amorphous form of InGaZnO4, O atom (bonded to 3 In and 1 Zn; 2.56 Å from the defect) at an O vacancy (charge 0; the missing O was bonded to 2 In and 2 Zn; nearest metals In at 1.4 Å, Zn at 1.8 Å, In at 2.4 Å, Zn at 2.8 Å and In at 3.8 Å); HSE06 on r²SCAN geometries (remark: such values missed their lab check; a learned potential made the glass); C_Q(¹⁷O) 2.33 MHz
gas-phase oxidative addition Pt(acac)2 + Si2H6 → Pt(SiH3)2(acac)2, acac: acetylacetonate; transition-state theory with Eckart tunneling on PW6B95-D3(BJ)//ωB97X-D3(BJ) (remark: the same calculation in ωB97M-V missed its lab check on rates; may be far slower at low pressure); decadic logarithm of the reaction rate constant in cm³ per molecule per second at 100 °C in the high-pressure limit -28.8; decadic logarithm of the reaction rate constant in cm³ per molecule per second at 200 °C in the high-pressure limit -25.7; decadic logarithm of the reaction rate constant in cm³ per molecule per second at 300 °C in the high-pressure limit -23.6; decadic logarithm of the reaction rate constant in cm³ per molecule per second at 400 °C in the high-pressure limit -22.2
gaseous P(NH2), name: amidophosphorus; binary-encounter-Bethe (BEB) theory on Hartree-Fock orbitals with an ωB97M-V threshold (remark: not checked against measurements; a ground state's spin is unsure); total electron ionization cross section at 8 eV 0.0523 Å²; total electron ionization cross section at 10 eV 0.376 Å²; total electron ionization cross section at 12 eV 0.861 Å²; total electron ionization cross section at 15 eV 1.75 Å²; total electron ionization cross section at 20 eV 3.09 Å²; total electron ionization cross section at 30 eV 4.92 Å²
HBr adsorbed on TiN(111), with a full layer of NH in the places of the next N, coverage 1.08 per nm², intact; r²SCAN+rVV10 (remark: an idealized termination; at best metastable, as a reacted form is lower in r2SCAN+rVV10); smallest H-acceptor separation among adsorbate-donated Br-H···N hydrogen bonds 2.35 angstrom; largest change in Br-H bond length on adsorption 0.030 angstrom